crystal; symmetry; method; result
BaSrPdGa; R3m; r2SCAN+rVV10; "saturation magnetization 0.015 T; Fermi-level spin polarization -26 %"
rhombohedral Sc3Co7Ni2; R-3m; r2SCAN; "saturation magnetization 0.73 T; Fermi-level spin polarization -54 %"
orthorhombic Ce3EuO4Cl4; Pmm2; r2SCAN+U; "saturation magnetization 0.47 T; Fermi-level spin polarization 100 %"
monoclinic PaMo2O8; Cm; r2SCAN; saturation magnetization 0.061 T
cubic GdInF6; Fm-3m; r2SCAN; saturation magnetization 0.52 T
rhombohedral Nb3Co8Al; R3m; r2SCAN; "saturation magnetization 0.99 T; Fermi-level spin polarization -40 %"
NbVSn; I4mm; r2SCAN; "saturation magnetization 0.055 T; Fermi-level spin polarization -16 %"
CrMnCuAu; I-4m2; r2SCAN; "saturation magnetization 0.032 T; Fermi-level spin polarization 0.0 %"